DFT results

Compound, System, Method, Remark, Adsorption energy relative to that on the clean surface (positive = destabilized) [eV]
BH2 adsorbed on a (321) molybdenum surface already carrying 1.8 acetylacetonate groups per square nanometer, "1.67 nm² cell, acac: acetylacetonate", RPBE//rev-vdW-DF2, the same calculation in rev-vdW-DF2 missed its lab check on clean surfaces; the layer has a lower arrangement that the search missed; the clean surface's cell may differ in width, -0.02
NH2 on (111)-oriented rhodium with a preadsorbed MeCp density of 1.9 × 10¹⁴ cm⁻², supercell area of 1.57 nm², r2SCAN+rVV10//rev-vdW-DF2, the same calculation in rev-vdW-DF2 missed its lab check on clean surfaces; the slab's lower magnetic state isn't used; the clean surface's cell may differ in width, 0.20